AbA/BaB/AbA/BaB-stacked 4-layer MoS$_{2}$, site order: bottom to top, uppercase = anion / LDA (remark: not checked against measurements) / lattice constant (fixed at the lone layer's) 3.120 Å / electrostatic potential step (vacuum above minus below) 0.0 mV / out-of-plane 2D polarization (positive upward) 0.000 pC/m
pristine monoclinic HfO$_{2}$(001), O atom (bonded to H and C, and to 2 Hf of the surface; donating an H bond to O) of intact adsorbed EtOH, adsorbate coverage of 0.95 per nm² / PBEsol ΔSCF on r2SCAN+rVV10 geometries (remark: its lab check passed, but had no case like this; the surface is metastable, as it has a lower form; at best metastable, as a reacted form is lower) / core-level O 1s binding energy (from the vacuum level of the adsorbate-free surface, calibrated to one measured line) 539.36 eV / core-level O 1s binding-energy shift (relative to the substrate's own line) 3.18 eV
low-density SiO$_{2}$ glass, one NH3 molecule, most favorable site in one cell, center to nearest glass atom 2.45 Å before insertion, shortest contact after insertion 2.00 Å for N–Si / r2SCAN+rVV10 (remark: not checked against measurements; the glass is a bond-switching model) / solution energy (from the free gas, negative if bound) -1.00 eV / zero-point correction to the solution energy 0.16 eV
wurtzite GaN co-doped with Ca (25% of cation sites) and Sn (25% of cation sites), zero stress, single Ga$_{24}$Ca$_{12}$Sn$_{12}$N$_{48}$ SQS, monodomain state / r2SCAN+rVV10 (remark: not checked against measurements; the gap is narrow, which makes responses unsure) / piezoelectric constant e33 1.27 C/m² / piezoelectric constant e31 -0.53 C/m² / piezoelectric constant e15 -0.35 C/m² / piezoelectric constant e31,f of a clamped film -1.11 C/m²
a Si dangling bond (backed by three Si) near the interface of HfO2 on Si(001), 0.7 Å into the Si from interface 2, the lower (001) face of Si against HfO2 / HSE06 (remark: one site in one model; this method failed its lab check) / transition level above valence band of Si (0/-1) 0.05 eV
surface dissociation step SiHCH2CHCH2* + * → SiCH2CHCH2* + H* on Co/Si-terminated CoSi2(110) / harmonic transition-state theory on RPBE//rev-vdW-DF2 (remark: the surface itself rearranges; the saddle has no imaginary mode on a rigid slab) / log10 of the forward rate constant in s⁻¹ (200 °C) 11.6 / log10 of the forward rate constant in s⁻¹ (300 °C) 12.3 / log10 of the forward rate constant in s⁻¹ (400 °C) 12.8
YSi$_{2}$ (P6/mmm), after r2SCAN structural relaxation / HSE06 (remark: the lattice has imaginary phonons at 295 K in one or more functionals) / mean Fermi velocity 8.94 ×10⁵ m/s
process AuBr$_{3}$(g) + e⁻ → AuBr$_{2}$⁺(g, rearranged) + Br(g) + 2e⁻ / B2GP-PLYP-D3(BJ)//ωB97X-D3(BJ) (remark: not checked against measurements; a ground state's spin is unsure) / thermochemical threshold energy at 0 K 11.21 eV